Calculated properties

* orthorhombic HgCd₃Se₂Te₂ (Cmm2): PET-OMat-S (machine-learned potential) B_0 38 GPa